- Cu2GaAlOSe3 in P1, on the lattice of Cu2InAlOSe3: r2SCAN meta-GGA calculated lowest direct band-gap energy E_dir 0.710 eV
- MgHg2Zn4O7 in R3m, #160: HSE03 calculated lowest direct band-gap energy E_dir 0.449 eV
- rock-salt NaBr: HSEsol calculated lowest direct band-gap energy E_dir 5.299 eV [lab value: band gap 7.5 eV (NaCl structure)]
- wurtzite InSb in P6_3mc, #186, +0.75% uniaxial strain along [0001]: PBE0 calculated lowest direct band-gap energy E_dir 0.913 eV, total energy per atom referenced to zero strain 0.028 meV atom⁻¹, σ (uniaxial, tension positive) 0.629 GPa [lab value: unstrained InSb (sphalerite, F-43m): band gap 0.18 eV (at Γ)]